At the HSE06 level, MgHgS2 (Pmc21) shows a calculated direct band gap of 2.238 eV. According to PET-OMat-S (machine-learned potential), CsK3BeBi2 (R3m) has a transverse sound velocity v_t of the polycrystalline aggregate of 1.115 km/s and a θ_D from the mean sound velocity of 103.5 K. According to MACE-MPA-0 (machine-learned potential), Y2RuNi (P4/mmm) has a lowest ω_opt(Γ) (< 0 if imaginary) of 83.52 cm-1. According to HSE06, tetragonal GaAl3P2Sb2 (P-4m2) (+2% uniaxial deformation along [001]) has a calculated E_g of 1.44 eV.